Simulation summary

Formula, Space group, System, Functional, Remark, Result
"amorphous Si3N4 with 4.3 NH2 and 4.3 NH per nm², carrying the product of Ru(chd)(CO)3 → Ru(chd)(CO)2* + CO", -, "reaction Ru(chd)(CO)2* + H2 → Ru(chd)(CO)2(H2) (which leaves the surface), in-plane cell area 1.16 nm²", rev-vdW-DF2//r2SCAN+rVV10, not checked against measurements; its edge-sharing tetrahedra may be unusually reactive; one patch of a glass that a learned potential made; the slab has a lower form, "surface reaction barrier starting from the adsorbed state 0.86 eV; transition-state level, with the zero of energy at the separated reactants 0.68 eV; ΔE_r for forming the adsorbed products from the non-interacting reactants 0.16 eV; ΔE_r for non-interacting reactants going to non-interacting products 0.74 eV; desorption energy of the gaseous by-product 0.58 eV"
"bare tetragonal W2N(001), of the β-Mo2N type", -, "reaction aniline → C6H6N* + H* (by C-H scission, on the surface's metal atoms), 1.46 nm² cell", r2SCAN+rVV10, not checked against measurements; the slab has a lower form, reaction energy to the adsorbed products relative to the separated reactants (annealed surface) -3.86 eV
InGaZnO4, P2/m, "Se on O's site, Ga and Zn ordered in rows, charge +4, on the O site with 1 Ga at 1.94 Å and 3 In at 2.21 to 2.23 Å, atom: In with 5 O at 2.05 to 2.30 Å, 1 Se at 2.52 Å, 1 Zn at 2.97 Å and 1 Ga at 3.00 Å, 2.5 Å from the defect", DFT (r2SCAN), -, net Bader charge on In in the ground state 1.82 e; Bader charge difference Δq of In (defective minus pristine crystal) -0.12 e
an isolated pair of neutral P and Ir atoms, -, "lowest electronic state found, relative to the separate atoms", scalar-relativistic CCSD(T), "not checked against measurements; lacks spin-orbit coupling, which matters here", potential energy of interaction with the atoms 0.9 Å apart 199.5 eV; potential energy of interaction with the atoms 1 Å apart 122.5 eV; potential energy of interaction with the atoms 1.1 Å apart 74.69 eV; potential energy of interaction with the atoms 1.2 Å apart 44.49 eV; potential energy of interaction with the atoms 1.3 Å apart 25.32 eV; potential energy of interaction with the atoms 1.4 Å apart 13.20 eV
"Ru(0001), with a full layer of H in fcc hollows", -, "Mo atom (in C8H25MoN4; bonded to 4 N, and to Ru of the surface) of reacted Mo(NMe2)4 (turned into C8H25MoN4 (with H from the slab, on Ru)), coverage 0.99 per nm²", PBEsol ΔSCF on r2SCAN+rVV10 geometries, "its lab check passed, but had no case like this; its calibration, in a metal, may not carry over; other products may be lower; less sure for a transition metal in a compound", Mo 3d5/2 core-level binding energy relative to E_F (calibrated against one experimental peak) 229.17 eV
gas-phase ion-pair formation e⁻ + AlBr3(thf) → AlBr2(thf)⁺ + Br⁻ + e⁻, -, thf: tetrahydrofuran, ωB97M-V//ωB97X-D3(BJ), not checked against measurements, thermodynamic threshold energy at 0 K 6.89 eV
electron-impact ion-pair formation from gas-phase Ir(OAc)2 yielding Ir(OAc)⁺ and OAc⁻, -, -, B2GP-PLYP-D3(BJ)//ωB97X-D3(BJ), not checked against measurements, thermodynamic threshold energy at 0 K 9.57 eV
GaN, -, "Co incorporated on the Ga sublattice, spin state with total moment 4 μB for defect charge 0 and 3 μB for defect charge -1", HISS, this method missed its lab check, ε(0/−) − E_v 1.51 eV; E_c − ε(0/−) 2.55 eV
gas-phase dissociation TeH(OSiMe3) → Te(OSiMe3) + H, -, -, ωB97M-V//ωB97X-D3(BJ), not checked against measurements, 0 K bond dissociation energy 2.56 eV
a-InGaZnO (In:Ga:Zn = 3:1:1), -, "O atom (bonded to 2 In and 1 Ga; 2.62 Å from the defect) at an O vacancy (charge +2; the missing O was bonded to 1 In and 2 Ga; nearest metals Ga at 2.0 Å, In at 2.1 Å, Ga at 2.3 Å, Zn at 2.7 Å and In at 3.4 Å)", DFT (r2SCAN), "not checked against measurements; a learned potential made the glass; without the cell's charged background, about 0.2 eV higher per unit of positive charge; with the core hole its sign may differ", O 1s BE shift (initial state only) vs. mean O BE of the defect-free film -0.09 eV; change in the atom's initial-state O 1s binding energy on introducing the defect 0.32 eV
amorphous HfO2 with 6.7 OH per nm², -, "C atom (bonded to H, 2 C and Zr; one of 5 alike) of intact adsorbed ZrCp(NMe2)3, coverage 0.84 per nm²", r2SCAN on r2SCAN+rVV10 geometries, "one small patch, and a learned potential made the glass; a bond of the surface opens", C Bader charge (ground state) -0.20 e; Bader charge of C with the core hole (hole charge included) -1.29 e; adsorbate's uptake of Bader electrons in response to core ionisation (overstates the charge transfer) 0.09; initial-state C 1s CLS range over like atoms (max − min) 0.11 eV
Si, -, W substitutional, r2SCAN with HSE06 band edges, a charge may not be stable; a further charge may be stable, most positive stable charge 0.00 e; minimum stable charge state -1 e
single-atom Zr on a suspended graphene sheet with a 4O-substituted divacancy rim, -, where the adatom comes to rest, r2SCAN+rVV10, -, "Bader charge on the Zr atom 2.30 e; Hirshfeld atomic spin moment, Zr 0.00 Bohr magnetons; total spin magnetic moment 0 Bohr magnetons; minimum Zr–O distance 2.01 Å; minimum Zr–C distance 2.22 Å"
OH⁻ attack with Si–N bond breaking at the Si(NH2)2-NH site of a Si(NH2)2NH(SiH2NH) ring cluster representing silicon nitride in aqueous medium, -, "microsolvated by 3 extra waters, 1 mol/L etchant, associative route", r2SCAN-D4/SMD//B3LYP-D4, this method missed its lab check; ωB97M-V's Si-N barriers are far below those from measured etch rates, maximum Gibbs energy rise from the reactants or any minimum to a later transition state at 25 °C 51.4 kJ/mol; decadic logarithm of the Eyring–Polanyi rate per bond in s⁻¹ at 25 °C with etchant at 1 mol dm⁻³ 3.8
amorphous SiO2 terminated by -OSi(CH₃)₃ at 2.1 nm⁻² and -OH at 2.1 nm⁻², -, "etch step (*O)3Si(OH) + HF(g) → (*O)2SiF(OH) + *OH (HF breaking the Si-O back bond), initial coordination shell of the reacting Si: 4 O at 1.60, 1.61, 1.62 and 1.65 Å, scissile bond 1.60 Å, supercell area 1.45 nm²", HSE06-D3(BJ)//r2SCAN+rVV10 with a CCSD(T) cluster correction, not checked against measurements; one patch of a glass that a learned potential made; one site of one small amorphous model, reactant adsorption energy (negative if bound) -0.38 eV; E(product) − E(separated reactants) 0.62 eV
amorphous indium gallium zinc oxide with In:Ga:Zn = 1:3:2, -, -, DFT (r2SCAN), a learned potential made the glass, high-frequency dielectric constant 3.79; density 5.48 g/cm³
a vacancy of S in free-standing monolayer GeS (puckered), -, -, hybrid DFT (HSE06), "such sites, shapes and spins missed their lab check", "spin magnetic moment per supercell, charge state +2 0.0 Bohr magnetons; spin magnetic moment per supercell, charge state +1 1 Bohr magnetons; spin magnetic moment per supercell, charge state 0 0.0 Bohr magnetons; spin magnetic moment per supercell, charge state -1 1 Bohr magnetons; spin magnetic moment per supercell, charge state -2 0.0 Bohr magnetons"
the reaction AlH(CH3)2* → AlH(CH3)* + CH3* on Al-terminated θ-CuAl2(001) precovered with 6.8 CH3 per nm², -, 1.46 nm² cell, harmonic transition-state theory on optB88-vdW//rev-vdW-DF2, "the same calculation in rev-vdW-DF2 missed its lab check on clean surfaces' barriers; the surface itself rearranges; the layer rearranges into a higher form than its reference, and a lower one may exist; the saddle has no imaginary mode on a rigid slab", "log10(k_1/s⁻¹), forward step, T = 200 °C 6.0; log10(k_1/s⁻¹), forward step, T = 300 °C 7.1; log10(k_1/s⁻¹), forward step, T = 400 °C 8.0; log10 of the reverse rate constant in s⁻¹ at 300 °C, per site at unit coverages 9.4"
single H adatom on bare rutile TiO2(110), -, -, transition-state theory on r2SCAN+rVV10, "this method missed its lab check on barriers; may depend on the cell and k-mesh; depends on the slab's thickness; the prefactor is assumed, and may be tenfold off", k_hop per path along the easiest direction (T = 25 °C) 7e-08 s⁻¹; k_hop per path along the easiest direction (T = 100 °C) 0.00090 s⁻¹; k_hop per path along the easiest direction (T = 250 °C) 47 s⁻¹; k_hop per path along the easiest direction (T = 400 °C) 21000 s⁻¹
H-elimination step cyclo[C(CCH)CCHCHCH]* → cyclo[C(CC)CCHCHCH]* + H* on a CoAl(110) slab with Al/Co termination, -, -, optB88-vdW//rev-vdW-DF2, not checked against measurements, ΔE of reaction with adsorbates at infinite separation 0.18 eV
LaPd2Si2, I4/mmm, "(101) top surface, current along [010], single crystal with fully diffuse surfaces", r2SCAN + a Boltzmann size-effect model, not checked against measurements; its bulk resistivity comes from a calculation that missed its lab check, "295 K resistivity of a square nanowire, 5 nm × 5 nm cross-section 60.0 μΩ-cm; 295 K resistivity of a square nanowire, 10 nm × 10 nm cross-section 42.4 μΩ-cm; 295 K resistivity of a square nanowire, 20 nm × 20 nm cross-section 33.5 μΩ-cm"
"H/Ge(001)-(2×1), H-covered everywhere but the reaction site", -, "reaction Si3H8(g) → SiH(SiH3)2* + H* (dissociative adsorption) at the two atoms of one dimer (bare Ge and bare Ge), in-plane supercell area 2.56 nm²", r2SCAN+rVV10, -, TS distance between the Si and Ge atoms that become bonded 2.88 Å; TS distance between the H and Ge atoms that become bonded 1.70 Å; TS bond length of the Si–H bond that is cleaved 1.72 Å; lower bound on the magnitude of the imaginary frequency at the transition state 118 cm⁻¹
SiCl3* on Si-terminated NiSi2(111), -, -, RPBE//rev-vdW-DF2, the same calculation in rev-vdW-DF2 missed its lab check, "ΔE_form with HCl, SiH4 and H2 gases as the energy reference -2.31 eV"
reaction Al(CH3CH(CH2)CH3)2(CH3O)* → Al(CH3CH(CH2)CH3)2* + CH3O* on Al-terminated Al3Ta(110), -, -, harmonic transition-state theory on rev-vdW-DF2, this method missed its lab check on barriers; a bond is so stretched that an adsorbate may be little more than its pieces, "log10(k_1/s⁻¹), forward step, T = 200 °C 3.9; log10(k_1/s⁻¹), forward step, T = 300 °C 5.4; log10(k_1/s⁻¹), forward step, T = 400 °C 6.5"